Zr2SnCaO6 (space group P4/mmm) by DFT (PBE) (remark: doubtful) → average electron effective mass 0.72 m_0
InScYN3 (space group I4mm), biaxial ε∥ = +2%, (100) plane by WC (remark: doubtful) → average electron effective mass 0.28 m_0
MoWCa2O8 (space group C2), uniaxial [010] strain of -2.4% by DFT (PBE) (remark: doubtful) → average electron effective mass 4.98 m_0
AlGa2B3N6 (space group P-6) by r2SCAN+rVV10 → average electron effective mass 0.50 m_0
Zr2BiNaO6 (space group P4/mmm) by optB88-vdW → average electron effective mass 0.43 m_0
NbTaO5 (space group Pm), uniaxial [001] strain of +3% by DFT (PBE) (remark: doubtful) → average electron effective mass 0.82 m_0
Bi4S3Te3 (space group R3m), +1% uniaxial strain along [1-100] by PBE+D3(BJ) (remark: doubtful: the gap is so narrow that the bands may be inverted) → average electron effective mass 0.25 m_0
2H-SiC (space group P63mc), -1.5% uniaxial strain along [0001] by DFT-LDA → average electron effective mass 0.35 m_0 [experimental value: unstrained SiC (α, wurtzite, P63mc): electron mass = 0.6 m_e]